DFT results

crystal  symmetry  case  theory  remark  result
Pd3Ni  I4/mmm  (100) surface, 5.7 Å film  vdW-DF-cx  -  work function Φ 4.95 eV
BaGeOsO6  P312  neutral Cu interstitial, 27-atom cell  DFT (PBEsol)  -  calculated highest occupied to lowest unoccupied eigenvalue gap 0.000 eV
wurtzite-derived Mg2PN3  -  indium substituting for phosphorus, substituted fraction x = 1/8  DFT (PBEsol)  -  substitution energy 7.47 eV
RbTlIn2I2Cl2  P2/m  -  optB88-vdW  doubtful  hole effective mass mh* harmonically averaged over directions 0.400 m_0
Ti2VSi2Ge  Cmmm  (010) surface, 6.4 Å film  optB88-vdW  doubtful: it includes the strain energy of another functional's geometry  surface energy per unit area 1.24 J/m2
Ti2TaW3N6  Pmm2  neutral Ta-on-W antisite (site 2 of 2), 24-atom cell, from the pure elements  DFT (r2SCAN)  -  ΔEf -1.95 eV
La4InGa3 (11-20)  R-3m, No. 166  13.3 Å thick film  hybrid DFT (HSE06)  -  calculated electronic band gap 0.00 eV
MnPt3Ni8  P2/m  neutral Pt vacancy (next to 12 Ni), 24-atom cell  hybrid DFT (HSE06)  -  D(E) averaged from about 0.4 eV below to about 0.4 eV above EF 0.336 states/eV per atom; spin polarization near the Fermi level -34.36 %; total spin magnetic moment of the cell 25.14 μB; highest spin moment of any atom 4.126 μB